DFT results

bare W(110), surface W atom (bonded to 10 W, and to Cl of the adsorbate; level with the adsorbate-free surface's top heavy atom; one of 7 alike) beside the adsorbed product of the step MoOCl4 → MoOCl3* + Cl*, coverage 0.88 per nm² by r²SCAN ΔSCF on r²SCAN+rVV10 geometries (remark: its lab check passed, but had no case like this; not fully relaxed in its magnetic state; the product may have lower forms) -> W 4f7/2 XPS peak position on a Fermi-referenced binding-energy scale calibrated with one measured line 31.22 eV, binding energy offset of the tungsten 4f7/2 photoemission peak from the substrate's own peak -0.17 eV, initial-state W 4f7/2 chemical shift referenced to the substrate signal 0.04 eV, final-state (screening) contribution to the W 4f7/2 binding energy shift from the substrate line -0.21 eV